Simulation summary

zircon-type ZrSiO₄, phosphorus-lanthanum pair (P_Si–La_Zr), defect charge of -2 by r²SCAN (remark: such values missed their lab check, which had only other elements) => initial-state Zr 3d BE shift vs. pristine bulk (one atom, 3.7 Å from defect center) -0.92 eV, initial-state Zr 3d BE shift vs. pristine bulk (one atom, 4.3 Å from defect center) -1.17 eV
monoclinic zirconium dioxide, germanium-aluminum pair (Ge_Zr–Al_Zr), defect charge of -3 by r²SCAN (remark: such values missed their lab check, which had only other elements) => initial-state Zr 3d BE shift vs. pristine bulk (one atom, 2.8 Å from defect center) -0.73 eV